Sr-doped polar orthorhombic HfO2 (Pca2₁) with Sr on 3.12% of cation sites and charge-compensating vacancies on 1.56% of O sites, (111) layer strained biaxially by +3%, random alloy modelled by a single Hf31SrO63 SQS, no domain walls, long axis as 1 and polarization direction as 3, fluorite taken as the nonpolar reference by DFT-PBEsol (remark: not checked against measurements; functionals disagree widely) -> piezoelectric constant e33 -1.72 C/m²
Er-doped polar orthorhombic Hf0.5Zr0.5O2 (Pca2₁) with Er on 6.25% of cation sites and charge-compensating vacancies on 1.56% of O sites, (111) layer strained biaxially by -2%, random alloy modelled by a single Hf15Zr15Er2O63 SQS, no domain walls, long axis as 1 and polarization direction as 3, fluorite taken as the nonpolar reference by DFT (LDA) (remark: not checked against measurements) -> piezoelectric constant e33 -2.01 C/m², piezoelectric constant e31 -0.53 C/m², piezoelectric constant e32 -1.63 C/m², piezoelectric constant e15 -0.01 C/m², piezoelectric constant e24 0.81 C/m²